Computed values

Within TASK, Ni4Rh5Zn [P4/mmm] is found to have a calculated band gap of 0.0 eV.
Within r²SCAN+D3(BJ), C16H28AgN2O2 [C2/c, monoclinic] (remark: doubtful: the cells may be in different spin or electronic states, so their differences needn't come from the stated change) is found to have a calculated band gap of 0.0 eV.